Simulation summary

formula & space group & method & formation energy [eV per atom] \\
\hline
NaMnO$_4$ & #12 & DFT (PBE) & -1.48 \\